Computed values

With rev-vdW-DF2//r2SCAN+rVV10, we obtain for SiCl₂ on mono-H-terminated Si(100)-(2×1), both dimer atoms carrying one H each (coverage 0.85 × 10¹⁴ cm⁻², molecular state) (remark: not checked against measurements; at best metastable, as a reacted form is lower in r2SCAN+rVV10) a ΔE_ads (negative means binding) of -0.55 eV.

Calculations on atomic Cl adsorbed on Al-terminated θ-CuAl2(001) precovered with 6.8 CH3 per nm² (1.46 nm² of surface per periodic cell) with r2SCAN+rVV10//rev-vdW-DF2 (remark: the same calculation in rev-vdW-DF2 missed its lab check on clean surfaces; the surface itself rearranges) yield a binding energy to the surface (negative if bound) of -3.52 eV and a change in adsorption energy relative to the clean surface (positive = weaker binding) of 0.39 eV.

Calculations on SiMe3(OMe) adsorbed on α-cristobalite SiO2(101) with 2.4 OSiMe3 and 2.4 OH per nm² (coverage 0.61 × 10¹⁴ cm⁻², molecular state) with rev-vdW-DF2//r2SCAN+rVV10 (remark: not checked against measurements; distant slab atoms move, so it may depend on the cell's size; one of several forms of this termination) yield a ΔE_ads (negative means binding) of -0.57 eV.

Calculations on 3-hexyne adsorbed on bare Mo(110) (coverage 0.89 × 10¹⁴ cm⁻², molecular state) with r2SCAN+rVV10 (remark: this method missed its lab check) yield a ΔE_ads (negative means binding) of -4.51 eV.

With rev-vdW-DF2, we obtain for hexafluorobutadiene adsorbed on Ru(0001), with a quarter layer of O in hcp hollows (2×2) (coverage 0.99 × 10¹⁴ cm⁻², molecular state) (remark: not checked against measurements; at best metastable, as a reacted form is lower in r2SCAN+rVV10; a bond of the surface opens) a ΔE_ads (negative means binding) of -1.81 eV.

Calculations on PF₃ on Rh(111) with 5.1 preadsorbed P atoms per nm² (1.57 nm² of surface per periodic cell) with r2SCAN+rVV10//rev-vdW-DF2 (remark: the same calculation in rev-vdW-DF2 missed its lab check on clean surfaces; the surface itself rearranges; the slab's lower magnetic state isn't used) yield a binding energy to the surface (negative if bound) of -1.86 eV.

Calculations on the CuF/Cu(111) adsorption system with r2SCAN+rVV10//rev-vdW-DF2 (remark: the same calculation in rev-vdW-DF2 missed its lab check) yield a binding energy to the surface (negative if bound) of -2.92 eV and a formation energy with Cu(s), HF(g) and H₂(g) as reference states of 0.53 eV.

With r2SCAN+rVV10, we obtain for AlMe2Cl adsorbed on AlN(0001), with OH on three in four of the top Al atoms and H2O on the rest (coverage 1.00 × 10¹⁴ cm⁻², molecular state) (remark: not checked against measurements; the slab has an unscreened polarization field; counts from the monomer, though the vapour can be largely dimers; the surface is metastable, as it has a lower form) a ΔE_ads (negative means binding) of -1.79 eV.